Computed values

formula; symmetry; method; remark; formation energy [eV/atom]
In2PdBr4Cl2; I4/mmm; SevenNet-0 (machine-learned potential); -; -0.65
Ti3HfCN3; P4/mmm; r²SCAN; -; -1.70
NiCuAl2; Imm2; PBEsol; -; -0.32
AuScLu2O6; P-1; PBEsol; -; -2.80
Ti4SiC2N3; R3m; PBEsol; -; -1.21
IrCu11; C2/m; PBEsol; -; 0.04
C12H8AgN5O3; C2; HSE06+D3(BJ); doubtful: it includes the strain energy of another functional's geometry; 0.04
C10H6Br2N2O4; P-1; rVV10; -; -0.32
AlPtV6; Pm-3; PBEsol; -; -0.33
Al6Ga2Ru; P-62m; PBEsol; -; -0.22
Zr4CuAl; P4/mmm; r²SCAN; -; -0.21
SnBi5S5; C2/m; r2SCAN+SOC; doubtful: it includes the strain energy of another functional's geometry; -0.12
PbSe3; P21/m; r2SCAN+rVV10; -; -0.25
Ge3Te4; R-3m; MS0; doubtful: it includes the strain energy of another functional's geometry; -0.03
Bi3S3Se2; I4/mmm; rev-vdW-DF2; -; -0.15
Ni6FeZr; P4/mmm; AM05; doubtful: it includes the strain energy of another functional's geometry; -0.23